First-principles data

## LaTlSe2 [P63/mmc]
r²SCAN results
theoretical density: 6.41 g/cm³
energy above the convex hull of competing phases: 7 meV atom⁻¹
E_coh: 4.43 eV/atom

## CdHg2MgTe4 [I-42m]
r²SCAN+rVV10 results
theoretical density: 6.34 g/cm³
energy above the convex hull of competing phases: 11 meV atom⁻¹
E_coh: 2.29 eV/atom

## GaZr2Si2Sb [Cmcm]
r²SCAN results
theoretical density: 6.26 g/cm³
energy above the convex hull of competing phases: 136 meV atom⁻¹
E_coh: 4.95 eV/atom
electronic density of states at the Fermi level N(EF): 0.43 per eV per atom

## Ti3La2O9 [Imma]
r²SCAN results
theoretical density: 5.31 g/cm³
E_coh: 6.95 eV/atom

## K2Ge2O5 (potassium digermanate) [P21/c]
r²SCAN results
theoretical density: 3.18 g/cm³
energy above the convex hull of competing phases: 27 meV atom⁻¹
E_coh: 4.53 eV/atom

## Mg27ThB56 [P6/m]
r²SCAN results
theoretical density: 3.03 g/cm³
E_coh: 4.92 eV/atom
electronic density of states at the Fermi level N(EF): 0.225 per eV per atom

## Ti2TaNbRe2Au2 [Pmma]
r²SCAN results
theoretical density: 14.46 g/cm³
energy above the convex hull of competing phases: 4 meV atom⁻¹
E_coh: 6.10 eV/atom
electronic density of states at the Fermi level N(EF): 0.33 per eV per atom

## Au2RuReNb2 [Pmma]
r²SCAN results
theoretical density: 14.51 g/cm³
energy above the convex hull of competing phases: 45 meV atom⁻¹
E_coh: 5.78 eV/atom
electronic density of states at the Fermi level N(EF): 0.37 per eV per atom